Computed values

With r2SCAN+rVV10, we obtain for Y2ZnAs2Se (P63mc, No. 186) a magnetic moment of 0.0 μB/atom.
Calculations on Cs2Cd5Te6 (P-4m2, No. 115) with HSEsol yield a magnetic moment of 0.0 μB/atom.
Calculations on Mg2Al2O5 (Cm, No. 8) with r2SCAN yield a magnetic moment of 0.0 μB/atom.
Calculations on Cs3NaGa4Te6 (C2/m) with r2SCANh yield a magnetic moment of 0.0 μB/atom.
Calculations on Mn2PdSi (Fm-3m, No. 225) with r2SCAN yield a magnetic moment of 0.0 μB/atom.
With r2SCAN+rVV10, we obtain for Sn2NbSiS6 (P21, No. 4) a magnetic moment of 0.0 μB/atom.
With HSE06, we obtain for La3AcAl4O12 (Cmmm, No. 65) a magnetic moment of 0.0 μB/atom.
With HSE06, we obtain for KSrGd2Y3O5Cl6 (Cm, No. 8) a magnetic moment of 0.0 μB/atom.
With r2SCAN, we obtain for SrSiB2O6 (P1) a magnetic moment of 0.0 μB/atom.
With r2SCAN+rVV10, we obtain for Ag2Bi2O3 (P1, No. 1) a magnetic moment of 0.0 μB/atom.
Calculations on CuSi2O5 (P2/m, No. 10) with r2SCAN+U+rVV10 (remark: the magnetic order is undecided) yield a magnetic moment of 0.1 μB/atom.
Calculations on ScFe3C (Pm-3m, No. 221) with r2SCAN (remark: the magnetic order is undecided) yield a magnetic moment of 0.0 μB/atom.
Calculations on ThFeSi (P4/nmm, No. 129) with r2SCAN yield a magnetic moment of 0.0 μB/atom.
With r2SCAN, we obtain for Ca2Cu5N3 (Pmmm) a magnetic moment of 0.0 μB/atom.
Calculations on Co4Si3 (P21) with r2SCAN (remark: the magnetic order is undecided) yield a magnetic moment of 0.3 μB/atom.
With r2SCAN, we obtain for VRu2Ir (Cmcm) a magnetic moment of 0.1 μB/atom.